crystal & case & functional & remark & segregation energy from its most stable site in bulk Mo (negative if bound) (most stable site) [eV] \\
\hline
S in the core of the Σ5 (001) CSL twist boundary in bcc Mo & GB solute coverage = 1.01 atoms nm⁻² & RPBE & the same calculation in r2SCAN missed its lab check & -2.39 \\